Computed values

PBEsol predicts that RhAuGa3(110) surface (C2/m, no. 12) (13.1 Å thick layer) has a density of states within about 0.2 eV of the Fermi level of 0.356 states/eV per atom.
WC gives BaCuZn2(11-20) surface (R-3m, no. 166) (8.5 Å thick layer) a density of states within about 0.2 eV of the Fermi level of 0.728 states/eV per atom.
rev-vdW-DF2 gives PtGaSi(100) surface (P4/nmm, no. 129) (10.3 Å thick layer) (remark: doubtful) a density of states within about 0.2 eV of the Fermi level of 0.409 states/eV per atom.
PBEsol predicts that Sc4CoNi3(110) surface (P4/mmm, no. 123) (4.4 Å thick layer) has a density of states within about 0.2 eV of the Fermi level of 0.830 states/eV per atom and a largest spin moment on one atom of 0.000 μB.